rVV10 run on orthorhombic GeO (germanous oxide) [Imm2, #44], P = 1 GPa (remark: without LO-TO splitting) finished: top optical phonon = 548 cm-1
r2SCAN run on hexagonal SnSi₃ [P6̄m2, #187], +0.5% strain applied along the [0001] axis finished: lowest optical phonon at the zone centre (negative if imaginary) = 53.07 cm⁻¹, mean lattice thermal conductivity at 300 K = 44.60 W/(m K), lattice thermal conductivity across the c axis at 300 K = 54.24 W/(m K), lattice thermal conductivity along the c axis at 300 K = 25.32 W/(m K), mean lattice thermal conductivity at 300 K with a single isotope of each element = 49.86 W/(m K)